{"compound": "β-gallium oxide", "system": "Ga-site Os (Os_Ga), charge +2, spin 3/2, on the Ga site with 6 O at a mean 2.00 Å, about Cs symmetry, nucleus: Ga with 6 O at 1.90 to 2.19 Å, 3.14 Å from the atom with the most spin, mean of 2 alike", "method": "r2SCAN on HSE06 geometries", "spin-up minus spin-down electron count in the atom's Voronoi cell [electrons]": 0.011}
{"compound": "HfO2/Si(001) interface", "system": "O vacancy with added H (charge +3; 0.5 Å into the amorphous HfO2 from the interface; nearest its centre are H at 0.0 Å, O at 1.0 Å and Si at 2.4 Å) in a stack", "method": "PBEsol on HSE06 geometries", "remark": "atoms' shifts narrowly missed their lab check; one small model of the interface; includes a wider rearrangement of the stack; atoms move off their sites; the passivant doesn't stay bonded at the defect", "initial-state contribution to the defect-induced O 1s binding-energy shift of an atom 1.0 Å from the defect's center [eV]": 2.91, "initial-state contribution to the defect-induced Si 2p binding-energy shift of an atom 2.4 Å from the defect's center [eV]": 0.12, "initial-state contribution to the defect-induced O 1s binding-energy shift of an atom 2.4 Å from the defect's center [eV]": 0.57, "initial-state contribution to the defect-induced Si 2p binding-energy shift of an atom 2.6 Å from the defect's center [eV]": 0.55, "initial-state contribution to the defect-induced Hf 4f binding-energy shift of an atom 2.7 Å from the defect's center [eV]": 0.45, "initial-state contribution to the defect-induced O 1s binding-energy shift of an atom 3.0 Å from the defect's center [eV]": 0.67}
{"compound": "AlSb", "space_group": "F-43m", "system": "Zr on Al's site, charge +1, no free-carrier scattering, 1e20 defects/cm³", "method": "PBEsol (partly with r2SCAN force constants) + T-matrix and Boltzmann transport", "remark": "the same calculation in r2SCAN missed its lab check on dopants that give free carriers; the defect's scattering is probably a little low", "average inverse relaxation time for phonon-defect scattering at 0.5 THz (force-constant change ΔK only) [ns⁻¹]": 0.36, "average inverse relaxation time for phonon-defect scattering at 1 THz (force-constant change ΔK only) [ns⁻¹]": 12, "average inverse relaxation time for phonon-defect scattering at 1.5 THz (force-constant change ΔK only) [ns⁻¹]": 140, "average inverse relaxation time for phonon-defect scattering at 2 THz (force-constant change ΔK only) [ns⁻¹]": 68, "average inverse relaxation time for phonon-defect scattering at 3 THz (force-constant change ΔK only) [ns⁻¹]": 16}
{"compound": "gaseous PbH3", "system": "name: lead trihydride", "method": "binary-encounter-Bethe (BEB) theory on G0W0 levels//ωB97X-D3(BJ)", "remark": "not checked against measurements; too low, as an outer core shell is left out", "total electron-impact ionization cross section at 10 eV [Å²]": 0.282, "total electron-impact ionization cross section at 12 eV [Å²]": 0.777, "total electron-impact ionization cross section at 15 eV [Å²]": 2.04, "total electron-impact ionization cross section at 20 eV [Å²]": 3.66, "total electron-impact ionization cross section at 30 eV [Å²]": 5.43, "total electron-impact ionization cross section at 50 eV [Å²]": 6.16}